First-principles data

orthorhombic barium gold silicide (BaAu<sub>4</sub>Si) (space group Cmcm) was studied in DFT (r2SCAN), where its electric field gradient V<sub>zz</sub> at Ba equals -0.55 ×10²¹ V/m², its Ba-site field-gradient asymmetry parameter equals 0.31, its Ba quadrupolar coupling constant C<sub>Q</sub> (absolute value) equals 3.13 MHz, its maximum barium nuclear quadrupole resonance (NQR) frequency equals 1.59 MHz and its Si-site field-gradient asymmetry parameter equals 0.32.
orthorhombic Ca<sub>4</sub>PtCu<sub>3</sub> intermetallic (space group Pmm2) was studied in DFT (r2SCAN), where its electric field gradient V<sub>zz</sub> at Pt equals 13.8 ×10²¹ V/m² and its Pt-site field-gradient asymmetry parameter equals 0.72.
Within DFT (r2SCAN), orthorhombic VRuRhPt intermetallic (space group Pmmm) is found to have an electric field gradient V<sub>zz</sub> at Pt of 4.20 ×10²¹ V/m² and a Pt-site field-gradient asymmetry parameter of 0.36.
rhombohedral IrTe<sub>6</sub>I<sub>3</sub> (space group R-3c) was studied in r2SCAN+rVV10, where its electric field gradient V<sub>zz</sub> at Ir equals -1.04 ×10²¹ V/m², its Ir-site field-gradient asymmetry parameter equals 0.00, its Ir quadrupolar coupling constant C<sub>Q</sub> (absolute value) equals 20.6 MHz and its maximum iridium nuclear quadrupole resonance (NQR) frequency equals 10.3 MHz.
tetragonal MoRhPt intermetallic (space group I4mm) was studied in DFT (r2SCAN), where its electric field gradient V<sub>zz</sub> at Pt equals 6.71 ×10²¹ V/m² and its Pt-site field-gradient asymmetry parameter equals 0.00.
Within DFT (r2SCAN), tetragonal FeNi<sub>2</sub>Pt intermetallic (space group I-4m2) is found to have an electric field gradient V<sub>zz</sub> at Pt of -0.93 ×10²¹ V/m² and a Pt-site field-gradient asymmetry parameter of 0.00.
Within r2SCAN+rVV10, triclinic mercury indium hafnium bromide (HgIn<sub>2</sub>HfBr<sub>6</sub>) (space group P1) is found to have an electric field gradient V<sub>zz</sub> at Hg of -4.51 ×10²¹ V/m², a Hg-site field-gradient asymmetry parameter of 0.49, a Hg quadrupolar coupling constant C<sub>Q</sub> (absolute value) of 42.2 MHz, a maximum mercury nuclear quadrupole resonance (NQR) frequency of 21.9 MHz, an electric field gradient V<sub>zz</sub> at Hf of 3.83 ×10²¹ V/m² and a Hf-site field-gradient asymmetry parameter of 0.62.
Within r2SCAN+rVV10, cinnabar (HgS) (space group P3221) is found to have an electric field gradient V<sub>zz</sub> at Hg of -60.3 ×10²¹ V/m², a Hg-site field-gradient asymmetry parameter of 0.08, a Hg quadrupolar coupling constant C<sub>Q</sub> (absolute value) of 564 MHz and a maximum mercury nuclear quadrupole resonance (NQR) frequency of 282 MHz.
Cu5AuZnGa2 (space group Cmc21) was studied in DFT (r2SCAN), where its electric field gradient V<sub>zz</sub> at Au equals -11.8 ×10²¹ V/m², its Au-site field-gradient asymmetry parameter equals 0.95, its Au quadrupolar coupling constant C<sub>Q</sub> (absolute value) equals 157 MHz and its maximum gold nuclear quadrupole resonance (NQR) frequency equals 89.4 MHz.
MgIrPd2B (space group P4/mmm) was studied in DFT (r2SCAN), where its electric field gradient V<sub>zz</sub> at Ir equals -22.7 ×10²¹ V/m² and its Ir-site field-gradient asymmetry parameter equals 0.00.
VIrAl2 (space group P4/mmm) was studied in DFT (r2SCAN), where its electric field gradient V<sub>zz</sub> at Ir equals 3.18 ×10²¹ V/m² and its Ir-site field-gradient asymmetry parameter equals 0.00.
Within DFT (r2SCAN), La3Au2Sn2 (space group C2/m) is found to have an electric field gradient V<sub>zz</sub> at Au of 30.5 ×10²¹ V/m², an Au-site field-gradient asymmetry parameter of 0.35, an Au quadrupolar coupling constant C<sub>Q</sub> (absolute value) of 404 MHz and a maximum gold nuclear quadrupole resonance (NQR) frequency of 206 MHz.
Zr3PtAl3 (space group Cmcm) was studied in DFT (r2SCAN), where its electric field gradient V<sub>zz</sub> at Pt equals -16.8 ×10²¹ V/m² and its Pt-site field-gradient asymmetry parameter equals 0.88.
Within DFT (r2SCAN), orthorhombic Y<sub>2</sub>CoIrGa intermetallic (space group Imm2) is found to have an electric field gradient V<sub>zz</sub> at Ir of -25.0 ×10²¹ V/m², an Ir-site field-gradient asymmetry parameter of 0.89, an Ir quadrupolar coupling constant C<sub>Q</sub> (absolute value) of 494 MHz and a maximum iridium nuclear quadrupole resonance (NQR) frequency of 278 MHz.
Y2OsB6 (space group Pbam) was studied in DFT (r2SCAN), where its electric field gradient V<sub>zz</sub> at Os equals 5.56 ×10²¹ V/m², its Os-site field-gradient asymmetry parameter equals 0.88, its Os quadrupolar coupling constant C<sub>Q</sub> (absolute value) equals 116 MHz and its maximum osmium nuclear quadrupole resonance (NQR) frequency equals 64.8 MHz.
Within DFT (r2SCAN), tetragonal yttrium palladium gold silicide (YPdAuSi<sub>2</sub>) (space group I-4m2) is found to have an electric field gradient V<sub>zz</sub> at Au of -3.47 ×10²¹ V/m², an Au-site field-gradient asymmetry parameter of 0.00, an Au quadrupolar coupling constant C<sub>Q</sub> (absolute value) of 45.9 MHz, a maximum gold nuclear quadrupole resonance (NQR) frequency of 23.0 MHz and a Si-site field-gradient asymmetry parameter of 0.80.